| crystal | symmetry | system | theory | result |
|---|---|---|---|---|
| In₂GaAl₂As₅ | R3m | - | r2SCAN+D3(BJ)-ATM | atomic volume 25 Å³ per atom |
| Rh₂AuAl | P4/mmm | - | MS2 | electronic DOS in a window of about ±0.2 eV centered on the Fermi energy 0.895 states/eV per atom; mean magnitude of the group velocity on the Fermi surface 3.086 10⁵ m/s |
| ZrTi₂Pt₃Si₃ | P3m1 | (0001)-plane biaxial strain: +2% | r2SCAN | strain energy 13.48 meV/atom; average in-plane normal stress (+ tensile, − compressive) 6.008 GPa |
| V5WN6 | P-62m | - | LDA | electronic DOS in a window of about ±0.4 eV centered on the Fermi energy 0.235 states/eV per atom |
| MgCd₃Se₃S | R3m | - | LMBJ | reciprocal of the direction-averaged inverse hole effective mass 0.610 m_e |
| La₂Rh₄NiPtB₂ | I4/mmm | - | r2SCAN | atomic volume 15 Å³ per atom |
| half-Heusler ZrIrAs | - | - | LDA | atomic volume 18 Å³ per atom |
| WGe2 | I4/mmm | +1% biaxial strain in the (001) plane | r2SCAN | out-of-plane strain ε_⊥ for the (001) orientation -0.429 % |